Calculated properties

Formula, Symmetry, Case, Theory, Result
Cu2Ga2STe3, "Pc, monoclinic", -, HSE06, computed E_g^dir 1.61 eV
Mg9Se8Br2, R-3m, -, DD-RSH-CAM with spin-orbit coupling, computed band gap 3.2 eV
BrLiPbSe, "P4/nmm, tetragonal", -, optB86b-vdW, formation energy per atom -1.0 eV atom⁻¹
Sr2MgMoO6, I4/m, -, HSE06, magnetization M 0.0 μB/atom
Ag2Pd, "I4/mmm, tetragonal", -, r2SCAN, theoretical density 10.84 g/cm^3; E_hull (compound itself excluded from the hull) 13 meV per atom; D(E_F) 0.35 per eV per atom
Rb2Ca2Si3O9, Pc, -, r2SCAN, atomic volume 16 Å3/atom
Cs2Te2, "Immm, orthorhombic", -, G0W0 with spin-orbit coupling, computed band gap 2.6 eV
O5SeTlV, "Pna21, orthorhombic", wavelength: 1064, "at 1064 nm, r²SCAN carried to HSE06's gap by Miller's rule", largest phase-matchable effective SHG coefficient at 1064 nm 0.00 pm/V; phase-matched second-harmonic figure of merit d_eff²/n³ at a fundamental wavelength of 1064 nm 0.00 pm²/V²; orientationally averaged second-order non-linear coefficient d for a 1064 nm pump 2.50 pm/V; largest nonlinear optical coefficient d at 1064 nm with all waves polarised in the same direction 5.97 pm/V